{"formula": "zinc-blende InP", "sg": "F-43m", "case": "interstitial Cu, charge +1", "xc": "HSE06", "remark": "rough, as it relaxed to another structure than r2SCAN's; that move may be an artifact of one k-point", "Cu self-force constant along the softest principal axis [eV/Å²]": 1.1, "on-site force constant of Cu along the intermediate principal axis [eV/Å²]": 1.1, "Cu self-force constant along the stiffest principal axis [eV/Å²]": 1.2}
{"formula": "AlAs", "case": "Cu(Al) defect, in the q = -2 charge state", "xc": "HSE06", "Cu self-force constant (same in all directions) [eV/Å²]": 5.3}
{"formula": "GaAs", "case": "Cu(i) defect, in the q = +1 charge state", "xc": "r2SCAN", "remark": "rough, as an atom is too loosely held to be harmonic", "Cu self-force constant along the softest principal axis [eV/Å²]": 0.6, "on-site force constant of Cu along the intermediate principal axis [eV/Å²]": 6.4, "Cu self-force constant along the stiffest principal axis [eV/Å²]": 6.4}